Relaxed structures from a DFT study of interstitial Ga at the Frank partial of interstitial type in Si (Fd-3m)

They can include metastable forms and reference structures, such as a clean host or a free molecule. Learned potentials proposed many of the starting structures, and made any amorphous part.

The defect in the dipole's cell (GaSi624, charge -2, net moment 1 μB), relaxed in r2SCAN:
625
Lattice="20.0514 -20.3168 -0.0005 20.2121 20.3168 -0.0013 0 0 15.3992" pbc="T T T"
Si 25.353 -12.417 0.02
Si 18.641 -9.76 0.02
Si 14.139 -9.107 0.005
Si 20.888 -9.029 0.039
Si 14.147 -6.727 0.042
Si 28.109 3.337 0.027
Si 25.585 6.814 0.032
Si 18.813 9.021 0.037
Si 21.062 9.773 0.016
Si 14.336 12.394 0.019
Si 25.367 -10.079 0.057
Si 27.655 -9.562 0.102
Si 27.647 -7.189 0.116
Si 20.911 -6.681 0.079
Si 29.922 -6.638 0.123
Si 23.188 -6.019 0.099
Si 16.382 -5.877 0.067
Si 23.229 -3.651 0.137
Si 16.397 -3.502 0.117
Si 11.809 -2.797 0.12
Si 18.675 -2.732 0.127
Si 21.06 2.749 0.116
Si 23.337 3.527 0.106
Si 16.471 3.603 0.138
Si 23.358 5.912 0.059
Si 16.514 5.978 0.097
Si 9.785 6.544 0.131
Si 18.794 6.669 0.076
Si 12.053 7.12 0.117
Si 12.05 9.496 0.099
Si 14.33 10.048 0.057
Si 29.927 -4.266 0.155
Si 25.512 -2.986 0.161
Si 18.732 -0.362 0.19
Si 21.009 0.376 0.189
Si 14.183 2.891 0.166
Si 9.763 4.151 0.176
Si 25.515 -0.581 0.301
Si 14.188 0.475 0.28
Si 11.925 -0.291 0.426
Si 29.311 1.369 0.427
Si 27.857 -0.432 0.511
Si 8.29 -1.332 1.469
Si 6.002 -1.133 1.594
Si 5.941 1.127 1.65
Si 33.455 1.196 1.559
Si 19.707 -19.145 1.749
Si 35.738 -1.904 1.726
Si 33.607 -1.067 1.667
Si 3.828 1.951 1.736
Si 37.769 1.983 1.734
Si 22.062 18.353 1.729
Si 19.912 19.161 1.749
Si 17.549 -15.99 1.84
Si 6.39 -4.754 1.84
Si 8.511 -3.624 1.842
Si 31.181 1.642 1.831
Si 22.124 16.012 1.833
Si 24.114 -16.07 1.869
Si 19.746 -15.207 1.856
Si 26.442 -13.269 1.944
Si 13.112 -13.104 1.886
Si 19.745 -12.877 1.9
Si 15.289 -12.175 1.899
Si 21.981 -12.159 1.92
Si 15.284 -9.826 1.933
Si 10.813 -9.531 1.898
Si 10.864 -7.161 1.891
Si 33.306 -4.732 1.89
Si 35.593 -4.219 1.864
Si 6.361 4.726 1.899
Si 33.389 4.903 1.869
Si 28.856 7.274 1.902
Si 22.215 9.032 1.943
Si 28.891 9.639 1.9
Si 24.441 9.897 1.923
Si 17.708 12.157 1.917
Si 24.443 12.255 1.885
Si 19.943 12.887 1.895
Si 26.625 13.238 1.866
Si 13.248 13.253 1.942
Si 19.928 15.221 1.852
Si 28.745 -10.47 2.032
Si 22.002 -9.827 1.962
Si 24.28 -9.215 1.986
Si 17.511 -8.997 1.951
Si 31.009 -7.549 2.04
Si 24.301 -6.858 2.023
Si 17.527 -6.638 1.991
Si 26.583 -6.259 2.049
Si 12.984 -6.003 1.974
Si 19.788 -5.879 2.008
Si 12.979 -3.574 2.037
Si 19.826 -3.515 2.048
Si 24.538 2.751 1.999
Si 19.913 3.528 2.043
Si 26.792 3.656 1.978
Si 31.254 3.935 1.99
Si 19.942 5.893 2.002
Si 26.741 6.075 1.956
Si 13.123 6.192 2.046
Si 22.206 6.667 1.983
Si 15.403 6.82 2.019
Si 8.698 7.472 2.042
Si 15.421 9.184 1.983
Si 17.696 9.819 1.958
Si 10.966 10.401 2.03
Si 26.62 -3.864 2.089
Si 22.114 -2.798 2.063
Si 15.24 -2.725 2.05
Si 22.16 -0.414 2.116
Si 17.59 0.425 2.122
Si 17.622 2.8 2.064
Si 10.802 3.147 2.135
Si 13.084 3.79 2.082
Si 28.94 -3.391 2.197
Si 15.322 -0.334 2.177
Si 24.433 0.341 2.178
Si 10.88 0.715 2.428
Si 28.87 -1.064 2.574
Si 8.822 -0.065 3.332
Si 5.019 -1.921 3.541
Si 30.811 0.041 3.468
Si 34.55 1.957 3.497
Si 32.51 -1.585 3.635
Si 2.861 -1.158 3.643
Si 36.783 -1.131 3.649
Si 36.718 1.185 3.63
Si 7.144 1.594 3.569
Si 20.733 -18.346 3.676
Si 2.821 1.154 3.659
Si 18.877 18.364 3.668
Si 20.823 -16.005 3.775
Si 23.042 -15.274 3.797
Si 16.477 -15.218 3.782
Si 23.073 -12.962 3.842
Si 16.43 -12.892 3.819
Si 18.643 -12.097 3.832
Si 11.959 -10.178 3.831
Si 7.582 -7.676 3.802
Si 9.714 -6.514 3.808
Si 5.183 -4.208 3.756
Si 9.736 -4.131 3.792
Si 32.242 -3.887 3.827
Si 7.449 3.874 3.82
Si 34.525 4.25 3.783
Si 29.99 6.669 3.848
Si 32.129 7.788 3.814
Si 27.746 10.283 3.828
Si 21.059 12.114 3.823
Si 23.272 12.927 3.806
Si 16.613 12.965 3.835
Si 23.225 15.249 3.764
Si 16.626 15.284 3.787
Si 18.843 16.019 3.769
Si 25.355 -12.414 3.871
Si 25.372 -10.075 3.909
Si 18.648 -9.756 3.872
Si 14.119 -9.127 3.862
Si 20.896 -9.019 3.89
Si 14.139 -6.741 3.899
Si 20.922 -6.669 3.929
Si 23.2 -5.994 3.948
Si 16.375 -5.883 3.92
Ga 27.934 2.79 3.929
Si 23.375 3.518 3.942
Si 29.941 4.326 3.855
Si 23.364 5.905 3.907
Si 16.515 5.977 3.946
Si 18.795 6.668 3.924
Si 25.591 6.799 3.889
Si 18.814 9.02 3.885
Si 25.597 9.191 3.855
Si 21.063 9.771 3.864
Si 14.331 10.047 3.906
Si 14.338 12.393 3.867
Si 27.658 -9.557 3.954
Si 27.661 -7.182 3.973
Si 29.944 -6.669 4.01
Si 23.246 -3.621 3.986
Si 16.395 -3.506 3.969
Si 25.527 -2.924 4.012
Si 11.808 -2.797 3.972
Si 18.673 -2.734 3.976
Si 18.734 -0.362 4.037
Si 21.012 0.375 4.032
Si 21.083 2.749 3.964
Si 14.184 2.89 4.014
Si 16.472 3.602 3.986
Si 9.764 4.15 4.026
Si 9.786 6.543 3.981
Si 12.054 7.119 3.968
Si 12.052 9.494 3.953
Si 29.963 -4.31 4.083
Si 25.548 -0.51 4.126
Si 14.187 0.474 4.129
Si 11.924 -0.291 4.276
Si 27.818 0.216 4.257
Si 8.287 -1.331 5.321
Si 5.998 -1.132 5.444
Si 33.636 1.17 5.446
Si 31.341 1.368 5.39
Si 33.727 -1.095 5.541
Si 5.939 1.128 5.498
Si 19.701 -19.145 5.589
Si 35.828 -1.94 5.598
Si 3.826 1.95 5.585
Si 37.761 1.983 5.565
Si 22.056 18.355 5.574
Si 19.903 19.16 5.591
Si 24.115 -16.07 5.718
Si 17.563 -15.991 5.696
Si 19.757 -15.206 5.71
Si 13.078 -13.181 5.728
Si 15.261 -12.213 5.746
Si 10.864 -7.165 5.745
Si 6.389 -4.751 5.693
Si 33.331 -4.742 5.748
Si 35.621 -4.244 5.721
Si 8.51 -3.621 5.694
Si 31.187 3.692 5.695
Si 6.362 4.726 5.747
Si 33.31 4.806 5.71
Si 24.441 12.256 5.737
Si 19.942 12.887 5.743
Si 26.622 13.242 5.722
Si 19.927 15.22 5.698
Si 22.122 16.015 5.68
Si 26.444 -13.268 5.794
Si 19.753 -12.874 5.751
Si 21.988 -12.153 5.77
Si 15.27 -9.854 5.781
Si 22.01 -9.819 5.811
Si 10.802 -9.534 5.753
Si 24.287 -9.201 5.835
Si 17.5 -9.01 5.8
Si 17.521 -6.649 5.84
Si 12.98 -6.003 5.826
Si 26.731 6.034 5.823
Si 22.205 6.663 5.829
Si 28.816 7.274 5.766
Si 22.214 9.029 5.792
Si 15.423 9.183 5.832
Si 28.882 9.638 5.763
Si 17.696 9.819 5.806
Si 24.438 9.897 5.775
Si 17.708 12.157 5.763
Si 13.259 13.245 5.798
Si 28.749 -10.469 5.882
Si 31.022 -7.564 5.912
Si 24.31 -6.84 5.869
Si 26.592 -6.231 5.894
Si 19.784 -5.884 5.856
Si 26.627 -3.825 5.928
Si 12.979 -3.575 5.888
Si 19.822 -3.52 5.897
Si 22.109 -2.797 5.911
Si 15.238 -2.724 5.9
Si 24.491 2.743 5.904
Si 17.623 2.8 5.91
Si 19.915 3.526 5.887
Si 26.737 3.59 5.877
Si 13.086 3.786 5.931
Si 19.941 5.891 5.851
Si 13.126 6.187 5.894
Si 15.404 6.819 5.868
Si 8.699 7.472 5.891
Si 10.973 10.389 5.892
Si 28.909 -3.208 5.993
Si 22.146 -0.418 5.966
Si 15.321 -0.334 6.025
Si 24.412 0.34 6.011
Si 17.587 0.425 5.968
Si 10.803 3.146 5.985
Si 28.812 -0.772 6.264
Si 10.881 0.715 6.278
Si 8.82 -0.062 7.181
Si 30.828 0.071 7.218
Si 5.011 -1.916 7.39
Si 7.139 1.594 7.42
Si 34.632 1.954 7.392
Si 20.727 -18.346 7.52
Si 32.514 -1.58 7.452
Si 2.851 -1.157 7.493
Si 36.825 -1.137 7.522
Si 2.816 1.154 7.506
Si 36.783 1.178 7.497
Si 18.909 18.358 7.534
Si 20.831 -16.005 7.627
Si 23.048 -15.273 7.647
Si 16.469 -15.218 7.625
Si 5.179 -4.202 7.605
Si 9.739 -4.13 7.642
Si 29.956 4.19 7.642
Si 34.514 4.247 7.617
Si 32.112 7.749 7.65
Si 16.641 15.271 7.647
Si 23.222 15.254 7.611
Si 18.855 16.014 7.624
Si 23.078 -12.96 7.691
Si 16.428 -12.895 7.663
Si 25.359 -12.409 7.719
Si 18.642 -12.096 7.678
Si 11.952 -10.206 7.672
Si 18.648 -9.755 7.719
Si 14.11 -9.142 7.707
Si 20.897 -9.015 7.738
Si 7.582 -7.674 7.655
Si 14.136 -6.751 7.745
Si 9.712 -6.512 7.657
Si 32.245 -3.877 7.666
Si 7.447 3.873 7.669
Si 29.982 6.583 7.656
Si 25.577 6.791 7.735
Si 18.813 9.02 7.734
Si 25.592 9.187 7.705
Si 21.061 9.77 7.713
Si 27.735 10.286 7.681
Si 21.057 12.114 7.672
Si 14.346 12.388 7.721
Si 23.266 12.933 7.653
Si 16.621 12.956 7.69
Si 25.376 -10.068 7.756
Si 27.663 -9.547 7.8
Si 27.66 -7.167 7.815
Si 20.924 -6.665 7.777
Si 29.929 -6.6 7.83
Si 23.204 -5.985 7.796
Si 16.37 -5.889 7.767
Si 23.248 -3.609 7.834
Si 16.391 -3.511 7.817
Si 11.808 -2.794 7.822
Si 18.667 -2.738 7.824
Si 21.05 2.746 7.828
Si 27.89 2.827 7.811
Si 23.323 3.52 7.812
Si 16.477 3.602 7.836
Si 23.348 5.904 7.763
Si 16.516 5.977 7.797
Si 9.786 6.54 7.83
Si 18.795 6.667 7.773
Si 12.057 7.106 7.819
Si 12.058 9.476 7.803
Si 14.334 10.043 7.757
Si 29.94 -4.205 7.875
Si 25.534 -2.905 7.858
Si 18.722 -0.366 7.886
Si 20.993 0.372 7.88
Si 14.188 2.89 7.865
Si 9.763 4.148 7.875
Si 25.524 -0.481 7.968
Si 14.191 0.476 7.98
Si 11.927 -0.29 8.127
Si 27.782 0.286 8.103
Si 8.284 -1.328 9.167
Si 31.363 1.376 9.154
Si 5.995 -1.13 9.293
Si 5.933 1.129 9.35
Si 33.65 1.16 9.295
Si 35.814 -1.94 9.445
Si 33.704 -1.104 9.386
Si 3.817 1.95 9.436
Si 37.793 1.985 9.433
Si 22.063 18.354 9.435
Si 19.725 -19.146 9.45
Si 17.564 -15.989 9.538
Si 6.386 -4.744 9.54
Si 8.508 -3.617 9.541
Si 31.183 3.676 9.541
Si 33.302 4.806 9.542
Si 22.126 16.014 9.534
Si 19.913 19.16 9.46
Si 24.116 -16.071 9.569
Si 19.758 -15.205 9.555
Si 26.443 -13.269 9.642
Si 13.075 -13.183 9.567
Si 19.754 -12.873 9.597
Si 15.259 -12.214 9.588
Si 21.988 -12.153 9.618
Si 15.268 -9.856 9.626
Si 10.803 -9.542 9.592
Si 17.498 -9.012 9.646
Si 10.867 -7.171 9.586
Si 33.326 -4.738 9.594
Si 35.619 -4.246 9.567
Si 6.362 4.725 9.597
Si 28.834 7.236 9.588
Si 22.209 9.033 9.643
Si 28.894 9.611 9.59
Si 24.428 9.911 9.614
Si 17.711 12.153 9.619
Si 24.436 12.266 9.581
Si 19.944 12.885 9.596
Si 13.256 13.248 9.643
Si 26.617 13.252 9.566
Si 19.933 15.218 9.553
Si 28.747 -10.471 9.726
Si 22.01 -9.819 9.659
Si 24.286 -9.201 9.682
Si 31.016 -7.558 9.72
Si 24.308 -6.839 9.716
Si 17.519 -6.651 9.686
Si 26.59 -6.231 9.74
Si 12.981 -6.005 9.671
Si 19.781 -5.886 9.704
Si 12.98 -3.576 9.735
Si 19.816 -3.523 9.745
Si 15.239 -2.725 9.749
Si 24.485 2.735 9.744
Si 26.745 3.594 9.732
Si 19.937 5.893 9.705
Si 26.73 6.042 9.664
Si 13.126 6.186 9.748
Si 22.199 6.666 9.684
Si 15.404 6.818 9.719
Si 8.698 7.471 9.739
Si 15.424 9.182 9.684
Si 17.697 9.816 9.659
Si 10.969 10.392 9.72
Si 26.623 -3.824 9.77
Si 28.902 -3.186 9.821
Si 22.101 -2.801 9.76
Si 22.122 -0.422 9.812
Si 17.59 0.424 9.824
Si 17.618 2.799 9.769
Si 10.802 3.146 9.834
Si 19.907 3.527 9.752
Si 13.085 3.786 9.781
Si 15.323 -0.334 9.878
Si 24.378 0.334 9.857
Si 28.796 -0.732 10.106
Si 10.88 0.715 10.127
Si 8.819 -0.063 11.03
Si 30.832 0.113 10.996
Si 5.019 -1.916 11.244
Si 34.63 1.956 11.241
Si 32.481 -1.573 11.298
Si 2.86 -1.156 11.35
Si 36.779 1.178 11.347
Si 7.14 1.595 11.268
Si 20.728 -18.346 11.387
Si 36.795 -1.138 11.378
Si 2.817 1.155 11.366
Si 18.887 18.359 11.39
Si 20.825 -16.006 11.477
Si 23.044 -15.275 11.496
Si 16.471 -15.216 11.464
Si 23.073 -12.964 11.54
Si 16.431 -12.893 11.505
Si 18.643 -12.097 11.524
Si 11.956 -10.198 11.514
Si 7.584 -7.674 11.49
Si 9.713 -6.51 11.496
Si 5.181 -4.202 11.458
Si 9.738 -4.129 11.486
Si 32.235 -3.878 11.511
Si 7.448 3.874 11.519
Si 29.975 4.197 11.498
Si 34.516 4.251 11.45
Si 29.993 6.591 11.498
Si 32.121 7.757 11.491
Si 25.589 9.21 11.536
Si 27.744 10.286 11.506
Si 21.058 12.116 11.525
Si 23.269 12.932 11.505
Si 16.616 12.958 11.541
Si 16.636 15.274 11.497
Si 23.224 15.253 11.465
Si 18.851 16.014 11.474
Si 25.354 -12.416 11.567
Si 25.368 -10.078 11.604
Si 18.646 -9.757 11.566
Si 27.655 -9.561 11.646
Si 14.114 -9.137 11.552
Si 20.894 -9.021 11.586
Si 14.138 -6.747 11.591
Si 20.918 -6.671 11.625
Si 29.928 -6.653 11.645
Si 23.195 -5.998 11.644
Si 16.373 -5.886 11.615
Si 23.354 5.911 11.613
Si 16.513 5.977 11.648
Si 18.792 6.669 11.626
Si 25.571 6.826 11.566
Si 18.811 9.022 11.588
Si 12.052 9.494 11.648
Si 21.059 9.774 11.565
Si 14.331 10.046 11.606
Si 14.339 12.391 11.57
Si 27.649 -7.187 11.658
Si 29.941 -4.287 11.659
Si 23.236 -3.622 11.681
Si 16.394 -3.508 11.667
Si 25.519 -2.936 11.706
Si 11.808 -2.794 11.668
Si 18.672 -2.736 11.676
Si 18.733 -0.364 11.743
Si 21.012 0.373 11.745
Si 21.072 2.747 11.681
Si 27.917 2.81 11.655
Si 14.181 2.89 11.716
Si 23.359 3.523 11.676
Si 16.466 3.602 11.687
Si 9.764 4.15 11.725
Si 9.785 6.543 11.68
Si 12.053 7.118 11.667
Si 25.476 -0.51 11.802
Si 14.188 0.475 11.829
Si 27.708 0.232 11.944
Si 11.926 -0.29 11.975
Si 31.365 1.415 12.941
Si 8.29 -1.33 13.018
Si 6.002 -1.131 13.145
Si 33.64 1.165 13.137
Si 5.941 1.128 13.201
Si 19.701 -19.144 13.308
Si 35.77 -1.931 13.303
Si 33.648 -1.098 13.251
Si 3.828 1.951 13.288
Si 37.76 1.983 13.298
Si 22.06 18.354 13.284
Si 19.908 19.161 13.306
Si 24.115 -16.069 13.419
Si 17.55 -15.99 13.388
Si 19.747 -15.21 13.404
Si 13.092 -13.16 13.408
Si 19.742 -12.881 13.447
Si 15.273 -12.203 13.433
Si 10.811 -9.527 13.434
Si 10.865 -7.159 13.43
Si 6.391 -4.752 13.389
Si 33.318 -4.735 13.44
Si 35.61 -4.24 13.416
Si 8.512 -3.622 13.39
Si 31.218 3.718 13.404
Si 6.361 4.727 13.448
Si 33.331 4.828 13.379
Si 28.857 7.276 13.428
Si 28.893 9.641 13.428
Si 24.441 12.261 13.432
Si 19.942 12.887 13.447
Si 26.625 13.24 13.413
Si 19.928 15.22 13.405
Si 22.123 16.013 13.385
Si 26.442 -13.268 13.493
Si 21.977 -12.167 13.468
Si 15.275 -9.846 13.472
Si 21.994 -9.837 13.509
Si 24.268 -9.23 13.532
Si 17.504 -9.007 13.494
Si 17.524 -6.645 13.536
Si 12.984 -6 13.518
Si 26.783 3.699 13.516
Si 26.732 6.113 13.486
Si 22.201 6.67 13.533
Si 22.212 9.035 13.492
Si 15.421 9.184 13.534
Si 17.695 9.82 13.51
Si 24.436 9.905 13.466
Si 17.708 12.158 13.471
Si 13.249 13.251 13.492
Si 28.745 -10.469 13.577
Si 31.007 -7.544 13.577
Si 24.278 -6.879 13.565
Si 26.552 -6.293 13.589
Si 19.786 -5.883 13.555
Si 26.574 -3.914 13.613
Si 12.979 -3.573 13.582
Si 19.824 -3.518 13.596
Si 28.867 -3.41 13.591
Si 22.114 -2.799 13.616
Si 15.24 -2.724 13.598
Si 24.537 2.747 13.613
Si 17.615 2.8 13.612
Si 19.903 3.528 13.592
Si 13.083 3.789 13.632
Si 19.938 5.893 13.553
Si 13.123 6.192 13.596
Si 15.402 6.821 13.569
Si 8.698 7.473 13.589
Si 10.965 10.403 13.575
Si 22.16 -0.416 13.68
Si 15.321 -0.334 13.726
Si 24.441 0.333 13.738
Si 17.588 0.425 13.672
Si 10.801 3.147 13.685
Si 28.695 -1.072 13.775
Si 10.882 0.715 13.977
Si 30.623 -0.074 14.508
Si 8.823 -0.065 14.881
Si 5.02 -1.92 15.091
Si 7.145 1.595 15.12
Si 34.563 1.964 15.106
Si 20.732 -18.346 15.231
Si 32.386 -1.556 15.152
Si 2.862 -1.158 15.196
Si 36.791 -1.131 15.218
Si 2.821 1.154 15.212
Si 36.727 1.183 15.211
Si 18.883 18.363 15.234
Si 20.822 -16.006 15.326
Si 23.041 -15.275 15.347
Si 16.463 -15.216 15.318
Si 7.585 -7.679 15.344
Si 5.183 -4.207 15.305
Si 9.738 -4.132 15.338
Si 34.503 4.262 15.31
Si 32.197 7.851 15.346
Si 23.226 15.249 15.314
Si 16.625 15.284 15.35
Si 18.844 16.018 15.324
Si 23.071 -12.964 15.391
Si 16.423 -12.891 15.361
Si 18.637 -12.1 15.377
Si 11.983 -10.132 15.365
Si 9.717 -6.516 15.351
Si 32.219 -3.875 15.354
Si 7.448 3.875 15.369
Si 30.159 4.477 15.382
Si 30.08 6.786 15.354
Si 25.595 9.201 15.392
Si 27.75 10.278 15.364
Si 21.059 12.115 15.374
Si 23.272 12.928 15.356
Si 16.612 12.966 15.392
